First-principles data

Task: estimate the DFT (r2SCAN) result for an In atom (bonded to 5 O; to 6 O without the defect; 2.44 Å from the defect) at an O vacancy holding one H (charge +1; as H on metal; the missing O was bonded to 2 In and 2 Zn; nearest metals In at 1.9 Å, Zn at 1.9 Å, In at 2.4 Å, Zn at 2.4 Å and Zn at 3.7 Å) in amorphous mixed oxide of indium, gallium and zinc in the atomic proportions 2:1:3 (remark: not checked against measurements; a learned potential made the glass; without the cell's charged background, about 0.2 eV higher per unit of positive charge; with the core hole its sign may differ).
Answer: initial-state chemical shift of the In 1s binding energy from its mean in the defect-free film 0.10 eV and defect-induced initial-state shift in the In 1s binding energy of the same atom 0.03 eV

Task: estimate the LDA on r2SCAN+rVV10 geometries result for a free-standing (101) slab of polar orthorhombic (Pca21) HfO₂ with 8 cation layers (polar c direction, ε∥ = +3% (biaxial), each 39 Å² cell carrying 1 extra OH⁻ on its positive surface and 1 extra H⁺ on its negative surface) (remark: not checked against measurements).
Answer: surface energy (mean of both faces, relative to the equally strained crystal and free H2O at 0 K) 1.4 J/m², energy relative to the bulk monoclinic (P21/c) phase without strain and free H2O at 0 K 558.2 meV per cation, total energy of the uncleaved crystal at matching strain relative to that of undeformed monoclinic bulk (space group P21/c) 149.0 meV per cation and H₂O uptake energy of the bare film, normalised to the number of charge pairs placed on its faces (negative if favourable) -2.700 eV

Q: What does RPBE//r2SCAN+rVV10 give for the reaction Al* + 3 F* + PMe3(g) → Al vacancy + AlF3(PMe3)(g) at a top Al atom (originally bonded to 3 O and 3 F) on fluorinated α-Al₂O₃(0001) with 15.3 F/nm² (1.37 nm² surface cell) (remark: not checked against measurements)?
A: The overall energy of reaction per atom etched is 1.14 eV.

Q: What does PBE0-D3(BJ)/SMD//B3LYP-D4 give for the aqueous cleavage of the B-O bond of B(OH)F-OSi(OH)3 (a cluster model of borosilicate glass) by water (helped by H3PO4) (3 further explicit waters, etchant at 1 mol/L, associative path) (remark: this method missed its lab check)?
A: The activation free energy at 25 °C (largest rise from the reactants or any earlier minimum, on or off the pathway) is 54.2 kJ mol⁻¹ and the log10 of the reaction rate per bond in 1/s from the Eyring equation at 25 °C with 1 M etchant is 3.3.

Q: What does HISS give for two H trapped at one O vacancy in amorphous In–Ga–O with an In:Ga cation ratio of 1:1 (8 potential electron traps sampled, Fermi level at the conduction band bottom) (remark: a learned potential made the glass; not checked against measurements)?
A: The percentage of sites whose stable charge state is 0 is 62 % and the percentage of sites whose stable charge state is +2 is 38 %.

Task: estimate the DFT (r2SCAN) result for an O vacancy holding two H (charge +1; as H2; the missing O was bonded to 1 In, 1 Ga and 1 Zn; nearest metals Ga at 2.0 Å, Zn at 2.0 Å, In at 2.9 Å, Ga at 3.1 Å and Ga at 3.2 Å) in amorphous mixed oxide of indium, gallium and zinc in the atomic proportions 1:2:1 (remark: not checked against measurements; a learned potential made the glass; this form is never the stable one in HSE06).
Answer: rms width of the whole ESR spectrum from In, Ga and H hyperfine coupling 82.4 mT, rms EPR linewidth ΔB_rms (whole pattern, In, Ga and H hyperfine structure, top-contributing nucleus left out) 12.8 mT and fractional spin participation ratio in a supercell of approximately 170 atoms 0.032

Task: estimate the optB88-vdW//rev-vdW-DF2 result for the dissociation of adsorbed CHNH₂ into adsorbed CHNH and H on the Hf/N-terminated HfN(100) surface (remark: not checked against measurements; the program warned about an electronic state).
Answer: ΔEr (each adsorbed species calculated separately) -1.13 eV

Q: What does transition-state theory on optB88-vdW//r2SCAN+rVV10 give for the reaction BuSH → SBu* + H* (by S-H scission, opening one of the surface's Si-N bonds; BuSH = butanethiol) on β-Si₃N₄(0001) with surface group densities of 6.0 nm⁻² (OH) and 6.0 nm⁻² (NH) (A = 1.50 nm², P = 10 Pa) (remark: r2SCAN+rVV10 missed its lab check on sticking probabilities; a higher saddle may lie on the way; a lower path may exist; the product can fall back, so it assumes a further step that takes 1 s; the slab has a lower form; with estimated vibrations)?
A: The lg(r_net / s⁻¹) per site, competing pathways excluded, T = 150 °C is -27.0, the lg(r_net / s⁻¹) per site, competing pathways excluded, T = 250 °C is -24.7, the lg(r_net / s⁻¹) per site, competing pathways excluded, T = 350 °C is -23.1 and the lg(r_net / s⁻¹) per site, competing pathways excluded, T = 450 °C is -22.0.

Q: What does a collision-limit estimate on PBE0-D3(BJ) give for the gas-phase reaction SiMe3(SH) → SiMe3 + SH (remark: not checked against measurements)?
A: The upper bound on log10(k∞/s⁻¹) at 200 °C is -24.9, the upper bound on log10(k∞/s⁻¹) at 300 °C is -17.6 and the upper bound on log10(k∞/s⁻¹) at 400 °C is -12.4.

Task: estimate the B2GP-PLYP-D3(BJ)//ωB97X-D3(BJ) result for the gas-phase dissociative ionization e⁻ + MoCl2(NMe2) → MoCl2⁺ + NMe2 + 2 e⁻ (remark: not checked against measurements).
Answer: 0 K thermochemical limit for the reaction 12.11 eV

Task: estimate the B2GP-PLYP-D3(BJ)//ωB97X-D3(BJ) result for the gas-phase dissociative ionization e⁻ + n-C5H12 → nPr + C2H5⁺ + 2 e⁻ (parent molecule: pentane) (remark: this method's mean absolute error is over its lab check's limit).
Answer: 0 K thermochemical limit for the reaction 11.69 eV

Q: What does r2SCAN+rVV10 give for the reaction O-H* + Ru(cymene)(chd) → O-Ru(cymene)(chd·H)* (Ru(cymene)(chd) = (1,3-cyclohexadiene)(p-cymene)ruthenium) on OH-terminated amorphous SiO₂ (4.1 OH nm⁻²) (1.45 nm² supercell) (remark: this method missed its lab check on barriers; a lower path may exist; one patch of a glass that a learned potential made; the saddle may be that of another motion; the slab has a lower form)?
A: The reaction barrier from the adsorbed state is 0.64 eV and the apparent activation energy relative to the separated reactants is -0.63 eV.

Q: What does r2SCAN+rVV10//rev-vdW-DF2 give for the reaction Ir(MeCp)(chd)* → Ir(chd)* + (MeCp)* on Ir(111) precovered with 5.0 O per nm² (1.61 nm² cell, chd: 1,3-cyclohexadiene) (remark: the same calculation in rev-vdW-DF2 missed its lab check on clean surfaces' barriers; the barrier may be too high, as the path starts above the reactants' lowest state; the clean surface's value is doubtful; DFT didn't follow the whole path; it binds differently on the clean surface)?
A: The transition-state destabilisation relative to the clean surface, both energies referenced to the gas (positive = less stable) is 0.39 eV.

Q: What does HSE06 on r2SCAN+rVV10 geometries give for layered hexagonal AlN doped with 16.7 cat% Y, held flat (epitaxial constraint: wurtzite-phase (0001), biaxial strain -3%, single quasirandom configuration, Al₄₀Y₈N₄₈) (remark: not checked against measurements)?
A: The highest occupied level with respect to that of the wurtzite film, using the anions for alignment is 0.65 eV and the lowest unoccupied level with respect to that of the wurtzite film, using the anions for alignment is -1.090 eV.

Task: estimate the transition-state theory on r2SCAN+rVV10 result for the reaction Si-C + NH3 → Si-NH2 + H-C of one molecule with one Si-C bond in non-crystalline SiCN hydrogenated to 39 at.% H (cell formula Si₃₆N₂₂C₂₈H₅₄) (for one 1.89 Å bond chosen to give a low-energy product, with 1 H, 1 N and 2 C around the Si under attack and 1 H plus 3 Si around the leaving C, at 90°, 110° and 146° to the bond) (remark: not checked against measurements; the glass is a bond-switching model; rough, as the saddle's unstable mode wasn't resolved; no tunnelling or back reaction).
Answer: log₁₀(k0/s⁻¹) at 25 °C, with the zero-point term absorbed into the prefactor k0 9.7, common logarithm of the rate constant in s⁻¹ at T = 400 °C, given a molecule neighboring the bond -4.5, log10 of the reaction rate per bond in s⁻¹ at 400 °C, in equilibrium with the gas at 1 bar -6.6, log₁₀(k0/s⁻¹) at 400 °C, with the zero-point term absorbed into the prefactor k0 9.8, common logarithm of the rate constant in s⁻¹ at T = 900 °C, given a molecule neighboring the bond 1.6 and log10 of the reaction rate per bond in s⁻¹ at 900 °C, in equilibrium with the gas at 1 bar -1.5

Task: estimate the LAK with a full core hole on r2SCAN geometries result for an O atom (neighbours Ga at 1.90 Å (which has 5 O), Zn at 2.07 Å (5 O), In at 2.20 Å (6 O), In at 2.27 Å (7 O)) in amorphous In-Ga-Zn oxide (In:Ga:Zn = 10:1:1) (defect-free, quenched sample 3, 1 eV broadening, energy scale calibrated to ZnO's measured peak) (remark: such values missed their lab check; a learned potential made the glass).
Answer: photon energy at which the O K-edge absorption cross section first reaches 0.25 Mb 531.84 eV, intensity-weighted mean energy of the O K-edge absorption (528–548 eV) 538.75 eV, 1st peak energy in O K-XANES (of 3 peaks) 533.4 eV, energy of the 2nd of 3 peaks in the O K-edge XANES 535.3 eV and O K-edge absorption peak energy (3rd of 3 peaks) 540.8 eV